{"compound": "trigonal PbSi5Ge6", "space_group": "P3m1, trigonal", "system": "point defect P_Ge (site 2 of 6), 1 in every 18 substituted", "method": "DFT (PBEsol)", "density of states within about 0.4 eV of the Fermi energy [states/eV per atom]": 0.203}